Calculated properties

We ran r²SCAN+rVV10 on a film of Ge$_2$Sb$_2$Te$_5$(0001) on Cu$_2$SiS$_3$(010) and found that its W$_{sep}$ is 0.257 J m⁻², its shortest distance across the interface is 2.74 Å and its interface dipole (ID) is -0.838 eV.